Computed values

crystal	symmetry	method	result
Rb3VTe2Se2	Fmm2, orthorhombic	r²SCAN+rVV10	mean Bader charge (Rb) 0.79 e; mean Bader charge (V) 1.35 e; mean Bader charge (Te) -0.96 e; mean Bader charge (Se) -0.91 e
CrSnGeO6	P42nm, tetragonal	r²SCAN+U	mean Bader charge (Cr) 2.13 e; mean Bader charge (Sn) 2.63 e; mean Bader charge (Ge) 2.57 e; mean Bader charge (O) -1.22 e
Na6TlBr8	Fm-3m, cubic	r²SCAN+rVV10	mean Bader charge (Na) 0.87 e; mean Bader charge (Tl) 0.84 e; mean Bader charge (Br) -0.76 e
Co4InAs3	Imm2, orthorhombic	r²SCAN	mean Bader charge (Co) 0.08 e; mean Bader charge (In) 0.56 e; mean Bader charge (As) -0.30 e